Simulation summary

With r2SCAN+rVV10, we obtain for a surface W atom (bonded to O and 10 W, and to O of the adsorbate; 1.2 Å below the adsorbate-free surface's top heavy atom) beside the adsorbed product of the step H2O → OH* + H* (H2O dissociates at a bond to H) on W(110), with half a layer of O in threefold hollows (2×1) (coverage 0.88 per nm²) (remark: the product may have lower forms) a bond distance R(W–O) of 2.06 Å, a shortest W–W bond length of 2.66 Å, a d_max(W–W) of 3.17 Å and a bond length between surface W and adsorbate O of 2.09 Å.

Calculations on the reaction Al(CH3)3(g) → Al(CH3)2* + CH3* (dissociative adsorption; Al(CH3)2 goes to the N atom and CH3 to the In atom) at two bonded surface atoms (bare In and bare N) on clean InN (11-20) facet (A = 1.40 nm² per surface cell) with HSE06-D3(BJ)//r2SCAN+rVV10 (remark: not checked against measurements) yield an E_ads before reaction (negative = bound) of -2.97 eV and an energy of the product relative to the separated reactants of -2.73 eV.